- hydroxylated monoclinic HfO2(-111), with 2.3 terminal OH and 2.3 bridging OH per nm², after adsorbing 4.6 HCl per nm², 1.31 nm² cell: r2SCAN+rVV10 (remark: from a provisional projection) average O-Hf back-bond ICOHP before surface modification (bonds that stay intact, surface O that receives 1 added H) -4.65 eV, mean ICOHP of remaining oxygen–hafnium back bonds after the modification at surface O attached to 1 added H -3.38 eV